First-principles data

crystal	system	method	remark	solute binding energy at the most stable site relative to a substitutional site in bulk CuAl2, negative if bound [eV]
Si on the Al site at the (101)[010] symmetric tilt grain boundary in θ-CuAl2	one solute atom per 0.92 nm²	r2SCAN meta-GGA	not checked against measurements; a lower structure of the clean boundary exists	-0.06